Simulation summary

Formula, Space group, Case, Functional, Result, lab value
C6H14O5, C2, at 3 GPa, HSE06+D3(BJ), calculated energy band gap 7.62 eV, -
Ta2O5, No. 12, at p = 12 GPa, r2SCAN, energy at which optical absorption first reaches 10 per micrometre 3.821 eV; n(589 nm) 2.331; extinction coefficient k at 589 nm 0.000; n(193 nm) 2.120, Ta2O5 (phase not stated) at ambient pressure: refractive index = 2.28 (at 400 nm)
ZrTaSnS6, No. 8, -0.5% (001) biaxial strain, r2SCAN+D3(BJ), longest Sn bond length in the first coordination shell 2.639 Å; out-of-plane strain normal to (001) 0.348 %, -
CsMg2Cd2As3, No. 115, -, PBEsol, mh* (harmonic average over directions) 0.242 m_e; Voigt–Reuss–Hill shear modulus 18.64 GPa; Hill-averaged Young's modulus 46.30 GPa; elastic stiffness c11 77.60 GPa; elastic stiffness c12 14.26 GPa, -
CaLa2MnO6, No. 148, -, PBEsol, formation enthalpy -2.98 eV per atom, -
ScRe5, C2/m, -, PBEsol, K0 297 GPa, -
HfTiMo2N2, No. 6, "+6.75% shear, axes [001] and [010]", HSEsol, calculated energy band gap 0.00 eV, -
Co2Ge, No. 62, +1.6% uniaxial deformation along [010], PBEsol+DMFT, calculated energy band gap 0.00 eV, "unstrained Co2Ge (hexagonal, P63/mmc): band gap = 0 eV (metallic, no gap)"